Computed values

crystal; case; theory; remark; result
WSe₂ (tungsten(IV) selenide); recoiling Se atom, 2H polytype, bonded to 3 W, 150-atom cell at 0 K, at r2SCAN+rVV10's lattice, kicked about 3° off [000-1], 128° from pointing at a bonded neighbour, on a line that passes 0.2 Å from the W atom 4.9 Å ahead; r2SCAN molecular dynamics; not checked against measurements; "threshold displacement energy for any permanent damage 44.8 eV; displacement threshold T_d for generating any Frenkel pair 44.8 eV"
B1 CaO with 1 substitutional Sr on the Ca sublattice per 16-formula-unit supercell; stress-free, space group Im-3m, pseudocubic axes a ≤ b ≤ c; DFT (LDA); the same calculation in PBEsol on the r2SCAN+rVV10 structure missed its lab check; "electronic dielectric constant along a 3.89; relative permittivity at optical frequencies for E ∥ b 3.89; high-frequency dielectric constant along c 3.89"